{"compound": "BPO4", "space_group": "P42/m", "method": "hybrid DFT (HSE06)", "calculated band gap [eV]": 8.73}
{"compound": "Li2CaCrC2H2", "space_group": "Cmcm", "method": "DFT (r2SCAN)", "maximum on-site magnetic moment [Bohr magnetons]": 1.14, "magnetization [T]": 0.01, "absolute DOS spin polarization at E_F [%]": 2, "energy change from FM to the most stable non-FM ordering [meV per magnetic atom]": -25.3}
{"compound": "Tl3Cu8Co2S8", "space_group": "I4/mmm", "method": "DFT (r2SCAN)", "net spin moment [Bohr magnetons per atom]": 0.00}
{"compound": "V2Au3P3", "space_group": "P2_1/m", "method": "r2SCAN+rVV10", "net spin moment [Bohr magnetons per atom]": 0.00}
{"compound": "(01-12) VBN2 surface", "space_group": "R3m", "method": "DFT (r2SCAN)", "remark": "may be polar", "surface energy per unit area [J/m2]": 1.93}
{"compound": "ScMn3P3", "space_group": "P-31m", "method": "r2SCAN+rVV10", "net spin moment [Bohr magnetons per atom]": 0.00}
{"compound": "BiGeTe3", "space_group": "P-31c", "method": "r2SCAN+rVV10", "bulk elastic modulus [GPa]": 24}
{"compound": "BiNbReO6", "space_group": "Pc", "method": "hybrid DFT (HSE06)", "volume per atom [Å^3/atom]": 13.8}
{"compound": "AlPO4", "space_group": "P4_2/mmc", "method": "hybrid DFT (HSE06)", "calculated band gap [eV]": 4.98, "measured": "AlPO4 (phase not stated): optical gap = 8.1 eV"}
{"compound": "Rb6MgSi8", "space_group": "Pa-3", "method": "DFT (r2SCAN)", "E_f [eV/atom]": -0.10}
{"compound": "Zn2WO5", "space_group": "I4_1/amd", "method": "DFT (r2SCAN)", "calculated band gap [eV]": 2.77}
{"compound": "V4PtGa3", "space_group": "P-4m2", "method": "DFT (PBEsol)", "shear modulus μ [GPa]": 60, "modulus of elasticity in tension [GPa]": 162}
{"compound": "Sc4C3", "space_group": "I-43d", "method": "diffusion Monte Carlo on cohesion (with LDA's fixed nodes)", "diffusion Monte Carlo cohesive energy [eV/atom]": 5.98}
{"compound": "FeSnAs", "space_group": "P2_13", "method": "r2SCAN+rVV10", "volume per atom [Å^3/atom]": 20.0}
{"compound": "KNaRuO4", "space_group": "Pna2_1", "method": "DFT (r2SCAN)", "volume per atom [Å^3/atom]": 14.2}
{"compound": "TiIr3O8", "space_group": "P2", "method": "DFT (PBEsol)", "shear modulus μ [GPa]": 78.9, "modulus of elasticity in tension [GPa]": 215}
{"compound": "BaCaPtAs2", "space_group": "Pmmn", "method": "DFT (r2SCAN)", "E_f [eV/atom]": -1.16}
{"compound": "Cu2HfRuS5", "space_group": "P1", "system": "nonmagnetic calculation", "method": "r2SCAN+rVV10", "volume per atom [Å^3/atom]": 17.6}
{"compound": "Zr3N", "space_group": "P6_322", "method": "DFT (r2SCAN)", "shear modulus μ [GPa]": 65, "modulus of elasticity in tension [GPa]": 170}
{"compound": "FeCoCu2Be3", "space_group": "Cmcm", "method": "DFT (r2SCAN)", "E_f [eV/atom]": -0.09}
{"compound": "Sr3MnAsF5", "space_group": "R-3m", "method": "r2SCAN+U", "net spin moment [Bohr magnetons per atom]": 0.00}
{"compound": "MnAl2Sn", "space_group": "P4_2/mnm", "method": "DFT (r2SCAN)", "maximum on-site magnetic moment [Bohr magnetons]": 2.29, "magnetization [T]": 0.00, "absolute DOS spin polarization at E_F [%]": 0.00, "energy change from FM to the most stable non-FM ordering [meV per magnetic atom]": -71}
{"compound": "LiGd4H3Br8", "space_group": "Pm", "method": "DFT (r2SCAN)", "bulk elastic modulus [GPa]": 27}
{"compound": "NiPdF4", "space_group": "P2_1/c", "method": "r2SCAN+U", "maximum on-site magnetic moment [Bohr magnetons]": 1.75, "magnetization [T]": 0.00, "energy change from FM to the most stable non-FM ordering [meV per magnetic atom]": -54}